Simulation summary

formula  system  functional  remark  result
an N vacancy with added 2 H near the interface of Si3N4 on the polar faces of GaN  5.1 Å into the amorphous Si3N4 from interface 1, the Ga face, (0001), of GaN against Si3N4  HISS  one site in one model; the passivant doesn't stay bonded at the defect; includes a wider rearrangement of the stack; the same calculation in HSE06 missed its lab check  transition level above valence band of GaN (+3/+2) 1.68 eV; transition level above valence band of GaN (+2/+1) 2.29 eV
near-interface H_i at the GaN(0001)/Al$_{2}$SiO$_{5}$ interface  3.3 Å into amorphous Al$_{2}$SiO$_{5}$ from interface 2, N face (000$\bar{1}$) of GaN against Al$_{2}$SiO$_{5}$, bonded to 1 O at charge +1 and to 2 Al at charge -1  HSE06  one site in one model; a metastable level; includes a wider rearrangement of the stack; not converged with the cell's size; this method missed its lab check  transition level above valence band of GaN (0/-1) 0.83 eV; transition level below conduction band of GaN (0/-1) 2.38 eV; transition level above valence band of amorphous Al2SiO5 (0/-1) 1.73 eV; transition level below conduction band of amorphous Al2SiO5 (0/-1) 3.98 eV
V_O–2H complex near the interface of SiO$_{2}$ on the polar GaN faces  1.4 Å deep in a-SiO$_{2}$ on N-face GaN (000$\bar{1}$), interface 2  HSE06  one site in one model; a metastable level; the passivant doesn't stay bonded at the defect; the defect moves or rebonds away from this site; a nearby site is lower; a lower state of another sort isn't counted; includes a wider rearrangement of the stack; this method missed its lab check  transition level above valence band of GaN (+4/+3) 1.13 eV
O vacancy with 2 N in place of 2 O beside it near the interface of Al2O3 on GaN(0001)  0.8 Å deep in a-Al$_{2}$O$_{3}$ on Ga-face GaN (0001), interface 1  HISS  one site in one model; a metastable level in HSE06; the defect moves or rebonds away from this site; includes a wider rearrangement of the stack; the same calculation in HSE06 missed its lab check  transition level above valence band of GaN (+1/0) 1.04 eV